Na$_3$Ca$_2$UO$_6$ (C2/m, monoclinic); r2SCAN+U; m$_e$* 10.00 m_e
Pb9As4S15 (R3m); r2SCAN+rVV10; elastic shear modulus 16.8 GPa; Young's modulus of elasticity 43.5 GPa; Poisson ratio 0.29; density 6.17 g/cm³; bulk modulus (K) 34.9 GPa; elastic anisotropy (universal index) 0.68; vs lab value: density = 6.22 g/cm³ (gratonite)
Rb2BrF7 (C2/c); r²SCAN; m$_e$* 8.70 m_e
DyNiSn (Pnma); r²SCAN; plasma energy 3.50 eV; root mean square (RMS) electron velocity on the Fermi surface 4.17 ×10⁵ m/s; product of resistivity and mean free path 17.7 ×10⁻¹⁶ Ω m²; ω$_p$,min 3.10 eV; plasma frequency along the direction where it is highest 4.18 eV; resistivity–mean free path product along the best axis 12.0 ×10⁻¹⁶ Ω m²
MnScInS$_4$ (Imma, orthorhombic); r²SCAN; average atomic basin volume of manganese from Bader analysis 11.4 Å³; average atomic basin volume of scandium from Bader analysis 10.1 Å³; average atomic basin volume of indium from Bader analysis 19.2 Å³; average atomic basin volume of sulfur from Bader analysis 28.0 Å³
KLiPbO$_2$ (C2/m, monoclinic); r2SCAN+rVV10 shifted to the HSE06 gap; refractive index at 589 nm nearly parallel to a* 2.01; refractive index at 589 nm at 9° to the c axis 2.07; b-axis refractive index at 589 nm 2.17
BaMo$_3$Te$_3$ (P6$_3$/m, hexagonal); r2SCAN+rVV10; B$_0$ 56 GPa
Y$_2$Sc$_3$Ru$_2$ (C2/m, monoclinic); r²SCAN; reflectance at 450 nm 54 %; reflectance at 550 nm 53 %; reflectance at 633 nm 51 %; reflectance at 650 nm 51 %
CoPd$_4$Pt$_5$ (P4/mmm, tetragonal); r²SCAN; elastic stiffness constant C$_{11}$ 375 GPa; elastic stiffness constant C$_{12}$ 128 GPa; elastic stiffness constant C$_{13}$ 182 GPa; elastic stiffness constant C$_{33}$ 286 GPa; elastic stiffness constant C$_{44}$ 78.1 GPa; elastic stiffness constant C$_{66}$ 39.3 GPa
Zr$_4$C$_2$SbSe (P$\bar{6}$m2, hexagonal); r²SCAN; DOS at the Fermi level 0.37 per eV per atom
Sr$_2$CoRhIn$_4$ (Amm2, orthorhombic); r²SCAN; mean combined spin moment of each Co atom and the polarization it induces 1.29 μ_B
SrPtSn2Ge (I4mm); r²SCAN; unscreened free-carrier plasma energy ħω_p 3.90 eV; lowest bare plasma energy over all polarisations 3.73 eV; energy of the lowest plasmon mode 13.22 eV; solar absorptivity of the opaque material 42 %; light transmittance τ$_v$ of a 10 nm layer 20 %; hyperbolic spectral bandwidth Δ(ħω) 0.00 eV